Q: What does r2SCAN give for a Zn atom (bonded to 4 O; 3.35 Å from the defect) at an O vacancy holding two H (charge +2; as one H on metal and a hydroxyl; the missing O was bonded to 4 In; nearest metals In at 2.2 Å, In at 2.2 Å, In at 2.5 Å, Zn at 3.0 Å and In at 3.1 Å) in amorphous In-Ga-Zn-O (In:Ga:Zn = 2:1:3) (remark: such values missed their lab check; a learned potential made the glass; includes a lasting rearrangement of the glass)?
A: The ⁶⁷Zn C_Q is 20.3 MHz and the asymmetry parameter η of the electric field gradient tensor is 0.60.

Q: What does HSE06 on r2SCAN geometries give for a Zn atom (bonded to 5 O at 1.97 to 2.23 Å) in amorphous InZnO_x (In/Zn = 1/5) (melt-quench model no. 4, without defects) (remark: such values missed their lab check; a learned potential made the glass)?
A: The ⁶⁷Zn C_Q is -16.4 MHz.

Q: What does LAK on r2SCAN geometries give for a Zn atom (bonded to 4 O; 2.54 Å from the defect) at interstitial H (charge +1; as a hydroxyl; nearest metals Zn at 2.4 Å, Zn at 2.5 Å, In at 2.7 Å, In at 2.7 Å and Zn at 3.0 Å) in amorphous InZnO_x (In/Zn = 1/2) (remark: such values missed their lab check; a learned potential made the glass)?
A: The ⁶⁷Zn C_Q is -20.7 MHz.

Task: estimate the LAK on r2SCAN geometries result for a Zn atom (bonded to 3 O and 1 H; to 4 O without the defect; 1.91 Å from the defect) at an O vacancy holding one H (charge +1; as H on metal; the missing O was bonded to 2 Ga and 1 Zn; nearest metals Ga at 2.1 Å, Zn at 2.3 Å, Ga at 2.4 Å, Ga at 3.0 Å and Zn at 3.2 Å) in amorphous GaZnO_x (Ga/Zn = 1/2) (remark: such values missed their lab check; a learned potential made the glass; includes a lasting rearrangement of the glass; the sign means little, as η is near 1).
Answer: ⁶⁷Zn C_Q -34.4 MHz

Task: estimate the HSE06 on r2SCAN geometries result for a Zn atom (bonded to 4 O at 1.88 to 2.10 Å) (the higher in coupling of 2 such) in amorphous Ga-Zn oxide (Ga:Zn = 1:5) (defect-free, quenched sample 5) (remark: such values missed their lab check; a learned potential made the glass; the sign means little, as η is near 1).
Answer: ⁶⁷Zn C_Q 24.6 MHz